| compound | space group | theory | bulk modulus B_0 [GPa] |
|---|---|---|---|
| Hf4AuZnN2 | No. 187 | PET-MAD-S 1.6 (machine-learned potential) | 148 |
| Cd2HgSSe2 | No. 36 | Stillinger-Weber (force field) | 57 |
| Zr6CoIn2 | No. 189 | PET-OMat-S (machine-learned potential) | 92 |
| InGa3Al4Sb4As4 | P1 | PET-OMAD-S (machine-learned potential) | 55 |
| CuFeCoSnGe | No. 51 | GGA-PBEsol | 156 |
| SrCaYAgSe4 | No. 10 | r2SCAN meta-GGA | 56 |
| PtPd5 | No. 12 | MACE-MPA-0 (machine-learned potential) | 163 |
| TiIr2Al8 | No. 71 | GGA-PBEsol | 139 |
| Co2PdNi | No. 187 | EAM (force field) | 163 |
| V3W3Cr2 | No. 71 | PET-OMat-S (machine-learned potential) | 238 |
| LaYCu2Hf4N8 | No. 38 | PET-OMAD-S (machine-learned potential) | 196 |
| La2YB6 | No. 166 | GGA-PBEsol | 136 |
| LaY4As5 | No. 12 | MACE-MPA-0 (machine-learned potential) | 72 |
| FeRu2Sn3 | No. 74 | PET-OMat-S (machine-learned potential) | 125 |
| Fe2Co2Ni | No. 107 | EAM (force field) | 150 |
| Ti2V2Ir | No. 139 | GGA-PBEsol | 197 |